Calculated properties

compound & space group & case & functional & remark & solution energy without ZPE correction [eV] & ΔE$_{sol}$ (with r2SCAN ZPE correction) [eV] \\
\hline
tetragonal tungsten disilicide & I4/mmm, No. 139 & S bound to the W vacancy, S coordination: 5 Si, incl. E$_f$(V_W) vs. elemental W, S source: H$_2$S, H$_2$ released & RPBE on rescaled r2SCAN geometries & not checked against measurements; vacancy energies converge slowly with the cell's size in this crystal & 5.20 & 5.12 \\